With RPBE//rev-vdW-DF2, we obtain for the reaction Ru(CH2CHCHCH2)(PhEt)* → Ru(CH2CHCHCH2)* + PhEt* on Ru(0001) precovered with 7.5 H per nm² (1.59 nm² cell, PhEt: ethylbenzene) an energy of the transition state relative to the gas-phase reactant of -0.31 eV and an energy of the transition state less that on the clean surface, both relative to the gas of 0.01 eV.